compound & symmetry & case & functional & remark & anisotropic part (A∥ − A_iso)/2 of the ⁶³Cu hyperfine interaction [MHz] \\
\hline
rutile TiO2 & P42/mnm & Cu on Ti's site, charge 0, spin 3/2, about C1 symmetry, nucleus: Cu with 6 O at 1.96 to 1.99 Å, part of the defect and with the most spin & HSE06 & transition-metal guests' couplings missed their lab check; a lower, rearranged state exists; the orbital term is left out, and may be large & -10.2 \\